Calculated properties

Q: What does LAK ΔSCF on r2SCAN geometries give for an In atom (neighbours O at 2.11, 2.11, 2.18, 2.19 and 2.32 Å; H at 1.97 Å; nearest metal In at 3.22 Å; 1.97 Å from the defect) at an O vacancy holding one H (charge -1; as H on metal; the missing O was bonded to 3 In; nearest metals In at 1.7 Å, In at 2.3 Å, In at 2.5 Å, In at 3.0 Å and In at 3.0 Å) in amorphous In-Zn-O with In:Zn = 2:1 (remark: not checked against measurements; a learned potential made the glass; the structure isn't a minimum in HSE06; it may ionize in a larger cell; metals trap two of the electrons, and in HSE06 such forms are almost never as stable as charge +1; without the cell's charged background, about 0.2 eV higher per unit of positive charge)?
A: The In 3d core-level binding energy shift relative to the In average in the defect-free film is 0.06 eV.